According to DFT (r2SCAN), Hf5Mn4Cu (P4/mmm) has a ħω_p of 3.11 eV, an rms Fermi velocity ⟨v_F²⟩^(1/2) of 2.73 ×10⁵ m/s, a figure of merit ρ0λ of 15.0 ×10⁻¹⁶ Ω m², a minimum plasma energy ħω_p of 1.67 eV, a plasma frequency along the direction where it is highest of 3.62 eV and a ρλ product along the best axis of 11.2 ×10⁻¹⁶ Ω m².
At the DFT (r2SCAN) level, La5RuIn2 (Pbam) shows a ħω_p of 2.08 eV, an rms Fermi velocity ⟨v_F²⟩^(1/2) of 2.44 ×10⁵ m/s, a figure of merit ρ0λ of 29.3 ×10⁻¹⁶ Ω m², a minimum plasma energy ħω_p of 2.03 eV, a plasma frequency along the direction where it is highest of 2.12 eV and a ρλ product along the best axis of 27.6 ×10⁻¹⁶ Ω m².